DFT results

| Compound | System | Functional | Remark | Result |
|---|---|---|---|---|
| the reaction CHOH* → HCO* + H* on Mo/Si-terminated tetragonal MoSi2(110) | - | r2SCAN+rVV10//rev-vdW-DF2 | the same calculation in rev-vdW-DF2 missed its lab check | activation energy from the adsorbed reactant 0.48 eV |
| CCHCHC* → CHCHC* + C* on O/Ru(0001) (O precoverage = 9.8 nm⁻²) | simulation cell of 1.02 nm² in the surface plane | optB88-vdW//rev-vdW-DF2 | the same calculation in rev-vdW-DF2 missed its lab check on clean surfaces' barriers; the barrier may be too high, as the path starts above the reactants' lowest state | activation energy from the adsorbed reactant 2.38 eV; reverse E_a relative to isolated adsorbed products 0.89 eV; ΔE_TS relative to the clean surface (gas-phase reference for both) 2.50 eV |
| reaction Al(iPr-amd)(C2H5)2* → Al(iPr-amd)(C2H5)* + C2H5* on Al/Cu-terminated η2-CuAl(001) (axes b < c < a) | iPr-amd: N,N'-diisopropylacetamidinate | RPBE//rev-vdW-DF2 | the barrier may be too low, as DFT didn't follow the whole path; the reactant is unbound in this method, so this means little; the top lies below the separated reactants or products | activation energy from the adsorbed reactant -0.15 eV |
| loss of one H atom from adsorbed NH3 to the Mo(321) surface, leaving NH2* and H*, at a NH precoverage of 14.4 per nm² | simulation cell of 1.11 nm² in the surface plane | rev-vdW-DF2 | this method missed its lab check on clean surfaces' barriers; the search may have missed a lower arrangement of the layer | activation energy from the adsorbed reactant 0.46 eV; reverse E_a relative to isolated adsorbed products 1.85 eV; ΔE_TS relative to the clean surface (gas-phase reference for both) 0.30 eV |
| reaction Co(acac)3* → Co(CH3C(O)CHC(CH2)O)(acac)2* + H* on Si-terminated CoSi2(111) precovered with 5.4 Cl per nm² | 1.49 nm² cell, acac: acetylacetonate | optB88-vdW//rev-vdW-DF2 | the same calculation in rev-vdW-DF2 missed its lab check on clean surfaces' barriers | activation energy from the adsorbed reactant 1.01 eV; ΔE_TS relative to the clean surface (gas-phase reference for both) -0.39 eV |
| the reaction CH3CH2OH* → CH3CHOH* + H* on Ir(111) precovered with 7.8 CO per nm² | 1.03 nm² cell | RPBE//rev-vdW-DF2 | the layer rearranges into a higher form than its reference, and a lower one may exist; the reactant is unbound in this method, so this means little | activation energy from the adsorbed reactant 1.45 eV |
| CH3CH(ads) → CH3C(ads) + H(ads) on Al-terminated NiAl(100) | - | RPBE//rev-vdW-DF2 | - | activation energy from the adsorbed reactant 1.45 eV |
| splitting of SiHN(CH3)2* into N(CH3)2* + SiH* on the mixed silicon/titanium-terminated Ti5Si3(0001) surface | - | RPBE//rev-vdW-DF2 | the program warned about an electronic state | activation energy from the adsorbed reactant 0.98 eV |
| dissociation of Al(N(CH3)2)Cl2* into Al(N(CH3)2)Cl* and Cl* on Al-terminated Ni2Al3(10-11) | - | RPBE//rev-vdW-DF2 | - | activation energy from the adsorbed reactant 0.32 eV; TS energy vs. gas-phase reactant -1.47 eV |
| reaction Ru(dmbd)(CO)3* → Ru(dmbd)(CO)2* + CO* on Al-terminated RuAl(100) precovered with 1.9 CH3CH(CH2)CH3 per nm² | 1.61 nm² cell, dmbd: 2,3-dimethylbutadiene | r2SCAN+rVV10//rev-vdW-DF2 | the same calculation in rev-vdW-DF2 missed its lab check on clean surfaces' barriers; the saddle has no imaginary mode on a rigid slab | activation energy from the adsorbed reactant 0.62 eV; ΔE_TS relative to the clean surface (gas-phase reference for both) -0.31 eV |
| dissociation of adsorbed cyclo[C(CH3)(SiI3)CHCHCHCH] into adsorbed cyclo[C(CH3)(SiI2)CHCHCHCH] and adsorbed I on the Si-terminated ZrSi2(021) slab (axis convention c < a < b) | - | RPBE//rev-vdW-DF2 | the reactant is unbound in this method, so this means little | activation energy from the adsorbed reactant 0.40 eV |
| reaction PtCl2(CO)2* → PtCl2(CO)* + CO* on Si-terminated PtSi(011) (axes b < a < c) precovered with 17.7 Pt per nm² | simulation cell of 1.58 nm² in the surface plane | RPBE//rev-vdW-DF2 | the surface itself rearranges; an adsorbed state may be short-lived | activation energy from the adsorbed reactant 0.01 eV |
| SiH2I2(ads) → SiHI2(ads) + H(ads) on Si-terminated Mo5Si3(110) | - | rev-vdW-DF2 | this method missed its lab check; it probably has a faster way to split; further bonds break past the saddle | activation energy from the adsorbed reactant 0.85 eV; TS energy vs. gas-phase reactant -1.22 eV |
| SiCl_ads → Cl_ads + Si_ads on the (100) surface of rhodium | - | RPBE//rev-vdW-DF2 | - | activation energy from the adsorbed reactant 0.99 eV |
| reaction Si3H8* → SiH3SiHSiH3* + H* on Si-terminated IrSi(011) (axes b < a < c) precovered with 4.4 PF3 per nm² | simulation cell of 1.57 nm² in the surface plane | rev-vdW-DF2 | this method missed its lab check on clean surfaces' barriers | activation energy from the adsorbed reactant 1.19 eV; TS energy vs. gas-phase reactant 0.80 eV |
| the reaction Hf(CH3O)(MeCp)* → Hf(CH3O)* + (MeCp)* on Si-terminated HfSi(210) (axes b < c < a) | - | RPBE//rev-vdW-DF2 | DFT didn't follow the whole path | activation energy from the adsorbed reactant 2.31 eV |
| RuF5* → RuF4* + F* on CsCl-type RuSi(110), Ru/Si termination, 16.5 Ru per nm² precoverage | simulation cell of 0.97 nm² in the surface plane | r2SCAN+rVV10//rev-vdW-DF2 | the same calculation in rev-vdW-DF2 missed its lab check on clean surfaces' barriers; the program warned about an electronic state; it may split as it lands | activation energy from the adsorbed reactant 0.41 eV |
| elementary step CH3CH2CH2* + * → CH3CHCH2* + H* on Pt(111) | - | r2SCAN+rVV10//rev-vdW-DF2 | the same calculation in rev-vdW-DF2 missed its lab check | activation energy from the adsorbed reactant 0.51 eV |
| AlI3(ad) → AlI2(ad) + I(ad) on Al/Ir-terminated IrAl(110) precovered with 7.8 × 10¹⁴ Cl atoms/cm² | simulation cell of 1.02 nm² in the surface plane | r2SCAN+rVV10//rev-vdW-DF2 | the same calculation in rev-vdW-DF2 missed its lab check on clean surfaces' barriers; the layer rearranges into a higher form than its reference, and a lower one may exist; the barrier may be too high, as the path starts above the reactants' lowest state; the saddle is mainly another motion than the bond's breaking | activation energy from the adsorbed reactant 0.42 eV |
| the reaction AlBrCl2* → AlBrCl* + Cl* on Al-terminated D023-ZrAl3(110) | - | rev-vdW-DF2 | this method missed its lab check | activation energy from the adsorbed reactant 0.11 eV; TS energy vs. gas-phase reactant -2.16 eV |
| the reaction CH2NC* → CH2* + CN* on Si/Ti-terminated C54-TiSi2(131) (axes a < b < c) | - | r2SCAN+rVV10//rev-vdW-DF2 | the same calculation in rev-vdW-DF2 missed its lab check | activation energy from the adsorbed reactant 1.01 eV |
| Si3H8(a) → SiH3SiHSiH3(a) + H(a) on Si-terminated t-WSi2(112) predosed to a coverage of 6.4 Br atoms/nm² | simulation cell of 1.24 nm² in the surface plane | rev-vdW-DF2 | this method missed its lab check on clean surfaces' barriers; the surface itself rearranges; the layer has a lower arrangement that the search missed; the layer rearranges into a higher form than its reference, and a lower one may exist | activation energy from the adsorbed reactant 1.04 eV |
| the reaction TaBr5* → TaBr4* + Br* on Si-terminated TaSi2(10-12) precovered with 11.8 Si per nm² | 1.53 nm² cell | r2SCAN+rVV10//rev-vdW-DF2 | the same calculation in rev-vdW-DF2 missed its lab check on clean surfaces' barriers | activation energy from the adsorbed reactant 0.09 eV; TS energy vs. gas-phase reactant -1.57 eV |
| Cl loss from adsorbed RhCl3 to give RhCl2* and Cl* on the Al/Rh termination of RhAl(110) after preadsorption of 4.9 C2H5/nm² | simulation cell of 1.01 nm² in the surface plane | rev-vdW-DF2 | this method missed its lab check on clean surfaces' barriers; the layer rearranges into a higher form than its reference, and a lower one may exist; further bonds break past the saddle | activation energy from the adsorbed reactant 0.43 eV; TS energy vs. gas-phase reactant -2.93 eV; ΔE_TS relative to the clean surface (gas-phase reference for both) 1.63 eV |